Computed values

r²SCAN on r²SCAN+rVV10 geometries predicts that a free-standing (101) film of 6 cation layers cut from tetragonal (P42/nmc) Hf0.5Zr0.5O2 (indexed on a 3.6 × 3.6 × 5.2 Å cell, Hf and Zr in alternate planes, with 2 H2O taken up on each face, doped with 1 Ti for Hf per 45 Å² cell, dopants in the second cation layer at the face with the higher vacuum level before doping) (remark: the same calculation in r2SCAN+rVV10 missed its lab check; the doped film is only metastable with the dopants in the middle) has a segregation energy ΔE_seg with respect to the slab's middle layers (negative values favour segregation) of -0.184 eV per Ti.